Calculated properties

compound  case  functional  remark  relative energy with respect to AbC AbC stacking [meV per unit cell]  interlayer distance between facing atomic planes [Å]  potential step ΔV (upper minus lower vacuum) [mV]
AbC CaB-derived ZrSSe/SnS2 bilayer with the upper ZrSSe layer translated by 5/12 of the long diagonal, Se-Zr-S from the bottom  site labels read bottom to top with capitals for anions, layers strained to one common lattice, AbC AbC stacking at 1/3  r2SCAN+rVV10  not checked against measurements  11.28  3.125  41.5